First-principles data

GaAl4N5 (space group Imm2) / r2SCAN+D3(BJ) (remark: doubtful) / electron effective mass 0.38 m_0